Simulation summary

Ir(111)-(2×2) with 0.25 ML of O in fcc sites, N atom (in C6H14NSi; bonded to 2 C and Si) of reacted SiH3(NiPr2) (split into C6H14NSi (on Ir and O), 2 × H (on Ir) and OH (with O from the slab, with no bond to the surface)), coverage 0.98 per nm²; r2SCAN on r2SCAN+rVV10 geometries (remark: other products may be lower); net Bader charge of the nitrogen atom in the ground state -1.53 e; Bader charge on N in the core-hole state, including the charge of the hole -1.32 e; Bader electrons gained by the adsorbate upon core-hole creation (overestimates the charge transfer) 0.56